We ran HSE06 hybrid DFT on the (010) surface of Ba3Te4O11 (space group P-1) (ending in Ba over O, from the bulk band edges) and found that its electron affinity (EA) is 0.87 eV.